Calculated properties

## F-decorated As vacancy near the Al$_{2}$O$_{3}$ interface on the As-terminated GaAs(001) surface, distance from interface 1 0.7 Å, within GaAs, upper (001) face ending in As and adjoining Al$_{2}$O$_{3}$
HSE06 hybrid DFT results
remark: one site in one model; its depth differs with its charge; this method missed its lab check
isotropic Ga-69 hyperfine coupling of the atom with the most spin (charge state +1): 1463.4 MHz

## Si replacing a dangling-bond Al atom whose three back-bonds go to N, near the Si$_{3}$N$_{4}$/Al$_{0.25}$Ga$_{0.75}$N interface on the polar faces of Al$_{0.25}$Ga$_{0.75}$N, 0.7 Å from interface 1 on the Al$_{0.25}$Ga$_{0.75}$N side, metal-face Al$_{0.25}$Ga$_{0.75}$N(0001) in contact with Si$_{3}$N$_{4}$
HSE06 hybrid DFT results
remark: one site in one model; this method missed its lab check
isotropic Ga-69 hyperfine coupling of the atom with the most spin (charge state -1): 3656.1 MHz

## F on N's site with added H near the interface of Al2O3 on GaN(0001), 6.2 Å from the Al$_{2}$O$_{3}$/Ga-face GaN(0001) interface (interface 1), on the GaN side
HSE06 hybrid DFT results
remark: one site in one model; its depth differs with its charge; this method missed its lab check
isotropic Ga-69 hyperfine coupling of the atom with the most spin (charge state +2): 1909.4 MHz